Calculated properties

compound, space group, theory, remark, formation energy [eV per atom]
CaLaZnNbO6, P1, SevenNet-0 (machine-learned potential), -, -2.74
TlInPbBr2I2, Cm, PBEsol, -, -0.80
hafnium tin lead arsenide (Hf4SnPbAs6), No. 121, rMS-RPBEl, -, -0.55
Cu6Al2B, Fm-3m, HSE06, doubtful: it includes the strain energy of another functional's geometry, 0.07
MgRuCuSn intermetallic, No. 216, PET-OMat-S (machine-learned potential), -, -0.05
NbVPd2 intermetallic, No. 123, optB88-vdW, -, -0.26
Cu2Pt3 intermetallic, No. 164, PET-OMAD-S (machine-learned potential), -, 0.15
HfNiCuAl intermetallic, No. 216, r²SCAN, -, -0.51